Calculated properties

Crystal; Space group; Functional; Result
CuAlSi2P4; I-42m, #121; HSE06+D3; E_form -0.34 eV atom⁻¹
Li4Al3Te6I; R3, #146; r2SCAN; bulk modulus K 28 GPa